Calculations on a statistically disordered mixed crystal of CuGa(Te0.104Se0.896)2 (I-42d) with HSE06 yield a calculated bandgap of 1.34 eV. With HSE06, we obtain for the barium phosphide (111) surface (Ia-3) (terminated by 3 Ba, with 3 Ba and 3 Ba beneath, from the bulk band edges) an electron affinity of 1.05 eV. With r2SCAN with HSE06 band edges, we obtain for Si(i) in high-temperature clinoenstatite (magnesium metasilicate) (C2/c) (remark: further charges may be stable) a PL band width W(300 K) for hole capture by the 0 state of 0.80 eV. Calculations on the (B(Ga) + Cu(Ga)) complex in zinc-blende gallium arsenide (F-43m) with HSE06 yield a binding energy Eb for B(Ga)⁰ + Cu(Ga)⁰ -> (B(Ga)-Cu(Ga))⁰ (> 0 is attractive) of 0.08 eV, a binding energy Eb for B(Ga)⁰ + Cu(Ga)⁻ -> (B(Ga)-Cu(Ga))⁻ (> 0 is attractive) of 0.12 eV and a binding energy Eb for B(Ga)⁰ + Cu(Ga)²⁻ -> (B(Ga)-Cu(Ga))²⁻ (> 0 is attractive) of 0.04 eV. With r²SCAN, we obtain for the (Mo(In) + Zr(In)) complex in bixbyite indium(III) oxide an ε(4+/3+) − Ev of 0.77 eV and an ε(3+/2+) − Ev of 1.38 eV. With r²SCAN, we obtain for the (101) surface plane of ZrRhSi (zirconium rhodium silicide) (Pnma) (ZrSi-terminated, with Zr beneath) a surface formation energy of 2.10 J/m². Calculations on the intermetallic MgIr4ZnGa2 (101) surface (P4/mmm) (terminated by a half layer of MgZn, with 2 Ir beneath) with r²SCAN yield a mean tensile surface stress (τ11 + τ22)/2 of 2.4 N/m. Calculations on chalcopyrite silver aluminium sulfide (I-42d) with r²SCAN yield an E_above_hull of 0.0 meV/atom, an E_coh of 4.01 eV/atom and a calculated density of 3.89 g cm⁻³. Measurements on it find a density of 3.94 g/cm³ (chalcopyrite). With r2SCAN+rVV10 with HSE06 band edges, we obtain for Sb(Te) in SrTe2F10 (C2/c) (under the most favorable growth conditions for the defect) a defect formation energy at mid-gap of 0.23 eV. With r²SCAN, we obtain for the (10-11) surface of calcite CaCO3 (R-3c) (ending in half a plane of CaO2 over CO) a surface relaxation Δz of the outer Ca atoms (relative to the slab center, outward positive) of -0.42 Å. With r2SCAN with HSE06 band edges, we obtain for F(S) in Cu2Al2TeS3 (C2) (on the 4c site with fractional coordinates (0.25, 0.28, 0.74)) an ε(+/−) − Ev of 1.83 eV and an Ec − ε(+/−) of 0.55 eV. With r2SCAN with HSE06 band edges, we obtain for Cl(O) in lithium hafnate (C2/c) (at (0.23, 0.42, 0.51), Wyckoff 8f, defect E_form minimized over allowed chemical potentials) a defect formation energy at mid-gap of 0.29 eV.